Simulation summary

formula & space group & method & result \\
\hline
cubic MgAu$_7$ & Fm$\bar{3}$m, no. 225 & r²SCAN & Au 5d electron count per atom (filled states) 9.8; gold 5d band centre (filled states only, Fermi level at zero) -4.54 eV \\
tetragonal Pd$_6$Au$_2$Ga & P4$_2$/mnm, no. 136 & r²SCAN & Pd 4d electron count per atom (filled states) 9.4; palladium 4d band centre (filled states only, Fermi level at zero) -2.33 eV; Au 5d electron count per atom (filled states) 9.7; gold 5d band centre (filled states only, Fermi level at zero) -4.13 eV; Ga 4s electron count per atom (filled states) 1.2; gallium 4s band centre (filled states only, Fermi level at zero) -6.99 eV \\
triclinic Pr$_2$(C$_2$O$_4$)(HPO$_3$)$_2$·4H$_2$O & P$\bar{1}$, no. 2 & r²SCAN & P 3p electron count per atom (filled states) 1.4; occupied P 3p band center relative to the valence band maximum -4.95 eV; O 2p electron count per atom (filled states) 4.9; occupied O 2p band center relative to the valence band maximum -2.72 eV \\
C2H10N2Nd2O16S4 & P-1 & r2SCAN+rVV10 & C 2p electron count per atom (filled states) 2.9; occupied C 2p band center relative to the valence band maximum -4.44 eV; S 3p electron count per atom (filled states) 1.2; occupied S 3p band center relative to the valence band maximum -5.90 eV; O 2p electron count per atom (filled states) 4.9; occupied O 2p band center relative to the valence band maximum -2.60 eV \\
tetragonal Rh$_5$Pt & P4/mmm, no. 123 & r²SCAN & Rh 4d electron count per atom (filled states) 8.1; rhodium 4d band centre (filled states only, Fermi level at zero) -3.10 eV; Pt 5d electron count per atom (filled states) 8.8; platinum 5d band centre (filled states only, Fermi level at zero) -3.87 eV \\
orthorhombic Ba$_2$Pd$_2$Si & Fdd2, no. 43 & r²SCAN & Ba 5p electron count per atom (filled states) 6.0; barium 5p band centre (filled states only, Fermi level at zero) -14.31 eV; Pd 4d electron count per atom (filled states) 9.5; palladium 4d band centre (filled states only, Fermi level at zero) -3.30 eV; Si 3p electron count per atom (filled states) 3.6; silicon 3p band centre (filled states only, Fermi level at zero) -2.48 eV \\
monoclinic Y$_2$Pd$_3$Au$_2$ & C2/m, no. 12 & r²SCAN & Y 4d electron count per atom (filled states) 2.1; yttrium 4d band centre (filled states only, Fermi level at zero) -2.77 eV; Pd 4d electron count per atom (filled states) 9.4; palladium 4d band centre (filled states only, Fermi level at zero) -2.73 eV; Au 5d electron count per atom (filled states) 9.6; gold 5d band centre (filled states only, Fermi level at zero) -4.62 eV \\
orthorhombic EuCu$_5$Al$_7$ & Imm2, no. 44 & r²SCAN & Eu 5d electron count per atom (filled states) 2.5; europium 5d band centre (filled states only, Fermi level at zero) -2.89 eV; Eu 4f electron count per atom (filled states) 6.7; europium 4f band centre (filled states only, Fermi level at zero) -0.43 eV; Cu 3d electron count per atom (filled states) 9.7; copper 3d band centre (filled states only, Fermi level at zero) -3.83 eV \\